Compound & Space group & Theory & Theoretical band gap [eV] \\
\hline
Ba3Ni2O6 & I4/mmm & HSE06 & 0.0 \\